Simulation summary

formula & space group & case & theory & remark & surface energy [J/m2] \\
\hline
(010)-oriented SrAuGa$_{2}$Sn surface & Imm2 & 9.3 Å thick film & r2SCAN meta-GGA & - & 0.69 \\
(110)-oriented Ti$_{3}$Rh$_{2}$Pd surface & P4/mmm & 6.1 Å thick film & DFT (PBEsol) & - & 2.06 \\
Pt2GeSn & Pmmn & (100) surface, 11.9 Å film & SevenNet-l3i5 (machine-learned potential) & - & 0.74 \\
(11$\bar{2}$0)-oriented Hf$_{4}$GaSnN$_{2}$ surface & P$\bar{6}$m2 & 6.4 Å thick film & HSE06 hybrid DFT & doubtful: it includes the strain energy of another functional's geometry & 1.75 \\
Ta3WRu2 & P4/mmm & (101) surface, 6.0 Å film & PET-MAD-S 1.6 (machine-learned potential) & - & 3.28 \\
(10$\bar{1}$1)-oriented Pt$_{2}$CuIn$_{4}$ surface & R$\bar{3}$m & 11.0 Å thick film & r2SCAN meta-GGA & - & 0.81 \\
(100)-oriented NbPd$_{2}$ surface & I4/mmm & 6.7 Å thick film & DFT (PBEsol) & - & 2.62 \\
(101)-oriented Sr$_{3}$Au$_{2}$Sn surface & P4/mmm & 14.4 Å thick film & r²SCAN+SOC & doubtful: it includes the strain energy of another functional's geometry & 0.80 \\
CsCaMnCl6 & C2 & (100) surface, 6.9 Å film & DFT (PBEsol) & - & 0.13 \\
(11$\bar{2}$0)-oriented InAl$_{3}$P$_{2}$As$_{2}$ surface & R3m & 4.0 Å thick film & HSE12+SOC & doubtful: it includes the strain energy of another functional's geometry & 0.65 \\
(100)-oriented CsCuSe surface & Cmcm & 5.4 Å thick film & r2SCAN meta-GGA & - & 0.24 \\
(010)-oriented Sc$_{2}$CuGe$_{2}$ surface & C2/m & 8.1 Å thick film & rev-vdW-DF2 & doubtful: it includes the strain energy of another functional's geometry & 1.71 \\
(10$\bar{1}$0)-oriented YCu$_{3}$Ga$_{2}$ surface & P6$_{3}$/mmc & 10.6 Å thick film & r²SCAN+rVV10 & - & 1.87 \\
Sc2FeCo3 & P63/mmc & (10-10) surface, 4.2 Å film & PET-OMat-S (machine-learned potential) & - & 1.80 \\
Cs2SCl4Br2 & I4/mmm & (100) surface, 11.1 Å film & DFT (PBEsol) & - & 0.11 \\
(10$\bar{1}$0)-oriented RbVBr$_{3}$ surface & P6$_{3}$/mmc & 12.7 Å thick film & r2SCAN meta-GGA & - & 0.10 \\